Computed values

With r2SCAN, we obtain for ZrO2 in P42/nmc (tetragonal structure, in tension along [100], other stresses relaxed) (remark: past the first instability in r2SCAN) a shortest interatomic distance d(Zr–O) at the highest stress for pairs that were neighbours before straining of 1.97 Å and a max. Zr-O interatomic distance at max. stress (zero-strain neighbor list) of 3.43 Å.